Simulation summary

At the DFT (PBEsol) level, rhombohedral Mn2O3 (R-3c) (no spin) shows an energy relative to the FM-initialized state of 335.7 meV per Mn atom.

According to DFT (PBEsol), wurtzite MnO (P63mc) (no spin) (remark: doubtful) has an energy relative to the FM-initialized state of 39.34 meV per Mn atom.